DFT results

1. SrLaCuS3 in Cmcm: r2SCAN meta-GGA valence-band separation Ev1 − Ev2 0.00 eV
2. HgCdSeS in #160: r2SCAN+rVV10 valence-band separation Ev1 − Ev2 0.00 eV